DFT results

With rev-vdW-DF2, we obtain for HMe-amd adsorbed on Al/Ir-terminated IrAl(110) (HMe-amd: N,N'-dimethylacetamidine) (remark: this method missed its lab check on binding energies) a harmonic free energy of adsorption at 10 Pa (200 °C) of -0.06 eV, a harmonic free energy of adsorption at 10 Pa (300 °C) of 0.26 eV and a harmonic free energy of adsorption at 10 Pa (400 °C) of 0.59 eV.

Calculations on an O atom (bonded to 1 In and 2 Ga at 1.84 to 2.38 Å) in amorphous oxide with a metal composition of In:Ga:Zn = 2:1:2 (pristine, quenched model 4) with HSE06 on r²SCAN geometries (remark: such values missed their lab check; a learned potential made the glass) yield a quadrupole coupling C_Q of ¹⁷O of 3.22 MHz.

With LAK on r²SCAN geometries, we obtain for InGaZnO4 (R3m) with Ce on 11.1% of the Ga sites (1.4×10²¹ cm⁻³) (crystal with Ga and Zn in separate layers, periodic array of neutral dopants, at the undoped r2SCAN lattice, no spin-orbit coupling) (remark: not checked against measurements; dopant states pin the Fermi level, so the carrier count is an estimate) a band velocity relative to the undoped band's (corrected for the array's band folding, conduction band, at the level that one electron per dopant would reach) of 0.95, a spectral weight kept by the unfolded band (conduction band, at the level that one electron per dopant would reach) of 85 %, a share of the band on Ce (conduction band, at the level that one electron per dopant would reach) of 8.4 % and a share of the band on the replaced atom before doping (conduction band, at the level that one electron per dopant would reach) of 1.9 %.

With rev-vdW-DF2, we obtain for an ordered monolayer of the silanetriol C4H12O3Si (O-H* + R-Si(OH)3 → O-Si(OH)2R* + H2O, R = butyl) on OH/NH-terminated β-Si3N4(0001) (6.0 and 6.0 nm⁻², respectively) (molecular coverage 4 nm⁻², 2 per periodic cell) (remark: the silanes aren't cross-linked) a number of gauche bonds in the tails of 0 per cell, a mean number of bonds to the surface of 1 per molecule and a mean bond length from the molecule's Si to the surface's O of 1.65 Å.

Calculations on the reaction Al* + F* + Sn(acac)2(g) → Al(acac)* + SnF(acac)(g) at a top Al atom (originally bonded to 3 F and 3 O) on fluorinated α-Al2O3 (0001) surface with an F coverage of 10.2 nm⁻² (1.37 nm² supercell with the surface rebuilt) with r²SCAN+rVV10 (remark: not checked against measurements; the starting site has a lower form; the surface has many rebuilt forms, and lower ones may exist) yield a reaction energy of the ligand's uptake of -1.88 eV.

With CCSD(T)//ωB97X-D3(BJ), we obtain for the gas-phase dissociative electron attachment e⁻ + InH2Ph → InH2 + Ph⁻ (remark: not checked against measurements) a thermochemical threshold energy at 0 K of 2.14 eV.

With r²SCAN-D4//ωB97X-D3(BJ), we obtain for the gas-phase ion-pair dissociation e⁻ + SbCl5 → SbCl4⁺ + Cl⁻ + e⁻ (remark: not checked against measurements) a thermochemical threshold energy at 0 K of 7.11 eV.

With r²SCAN, we obtain for a Zn atom (bonded to 4 O; 2.60 Å from the defect) at interstitial H (charge +1; as a hydroxyl; nearest metals Zn at 2.6 Å, Zn at 2.6 Å and In at 3.1 Å) in amorphous InGaZnO4 with a low mass density of 4.75 g cm⁻³ (remark: not checked against measurements; a learned potential made the glass; without the cell's charged background, about 0.2 eV higher per unit of positive charge; with the core hole its sign may differ) an initial-state Zn 1s binding-energy shift (relative to its element's mean in the defect-free film) of 0.21 eV and an initial-state Zn 1s binding-energy shift (relative to the same atom without the defect) of 0.37 eV.

With transition-state theory on optB88-vdW//r²SCAN+rVV10, we obtain for the reaction [C6H6N]* + MoCl5 → Cl* + [C6H6N]MoCl4 at a full inhibitor layer of aniline (bound by aniline + OH* → C6H6N* + H2O; 3.9 per nm²), less one molecule per cell, on non-crystalline Ta2O5 with 4.7 surface OH groups per square nanometer (10 Pa gas pressure, 1.27 nm² cell) (remark: not checked against measurements; an unconfirmed saddle; in the adsorbed product the ligand only bridges to the surface; one patch of a glass that a learned potential made; the adsorbed precursor is ionized, so this holds only at about one per cell; the separated products may be too high; the slab has a lower form; with estimated vibrations) a log10 of the net rate per site in s⁻¹, ignoring competing reactions (250 °C) of 3.1, a log10 of the net rate per site in s⁻¹, ignoring competing reactions (400 °C) of 2.3 and a log10 of the net rate per site in s⁻¹, ignoring competing reactions (550 °C) of 1.7.

Calculations on the reaction H* + H* → H2(g) (recombinative desorption) at an adatom and the nearest rest atom (Ge-H and Ge-H) on otherwise clean Si(111)2×2 with adatoms (1.54 nm² surface cell) with r²SCAN+rVV10 (remark: not checked against measurements) yield a reaction energy (to the separated products) of 0.83 eV and a reaction energy (to the adsorbed products, before desorption) of 1.12 eV.

Calculations on Sb adatom on freestanding monolayer 1T-SnSe2 with dielectric-dependent range-separated hybrid r²SCAN (remark: a shallow level, mostly set by the cell's size; depends on the cell's size; such values missed their lab check) yield a transition level above valence band (+1/0) of 1.60 eV, a transition level below conduction band (+1/0) of 0.76 eV and a transition level relative to the vacuum level (+1/0) of -5.45 eV.

Calculations on a substitutional vanadium impurity at the B site in h-boron nitride [P63/mmc, no. 194] with r²SCAN+rVV10 with HSE06 band edges (remark: this method missed its lab check) yield a highest stable charge of 2 e and a lowest stable charge of -1 e.

Calculations on the loss of one H atom from adsorbed Ti(NH2)Br4 to the N/Ti-terminated TiN(100) surface, leaving Ti(NH)Br4* and H* with harmonic transition-state theory on optB88-vdW//rev-vdW-DF2 (remark: the same calculation in rev-vdW-DF2 missed its lab check on barriers) yield a log10 of the forward rate constant in s⁻¹ (200 °C) of 0.2, a log10 of the forward rate constant in s⁻¹ (300 °C) of 2.4, a log10 of the forward rate constant in s⁻¹ (400 °C) of 3.9 and a log10 of the backward rate constant in s⁻¹ (300 °C, per site at unit coverages) of 6.9.

With DLPNO-CCSD(T)/CBS//B3LYP-D4 plus ωB97M-V/SMD solvation, we obtain for the aqueous reaction with reactants CH3C(O)OOH and Si(OH)(SiH3)2(OSiH3) and products CH3COOH and Si(OH)(SiH3)(OSiH3)2 (undissociated species, c = 1 mol/L, pure H2O as implicit solvent only) (remark: checked against only a few measurements) a Gibbs energy of reaction at 25 °C of -556.4 kJ/mol.

Calculations on a 5-layer stack of MoS2 in AbA BcB CbC AcA CaC stacking (anion positions in capital letters, lowest atomic plane first) with optB86b-vdW (remark: not checked against measurements) yield a mean electrostatic potential at layer 2's atoms minus layer 1's (from the bottom) of -50.2 mV, a mean electrostatic potential at layer 3's atoms minus layer 2's (from the bottom) of 0.1 mV, a mean electrostatic potential at layer 4's atoms minus layer 3's (from the bottom) of 57.8 mV and a mean electrostatic potential at layer 5's atoms minus layer 4's (from the bottom) of -7.9 mV.

Calculations on an unsupported (011) nanosheet comprising 8 cationic layers of m-HfO2 (P21/c) (surface excess of 1 O per 37 Å² on each side, as peroxo species) with HSE06 on r²SCAN+rVV10 geometries (remark: not checked against measurements) yield a surface energy (mean of both faces, relative to the crystal and free O2 at 0 K) of 1.71 J/m², an energy relative to the bulk monoclinic (P21/c) phase and free O2 at 0 K of 496.6 meV per cation, an energy change from the bare film (per O added as a peroxide, taking up O2, negative if favorable) of 0.228 eV, a magnitude of the difference between its faces' vacuum levels of 0.00 eV and a change in ionisation energy from the bare film (from the bulk band edge, mean of both faces) of 1.41 eV.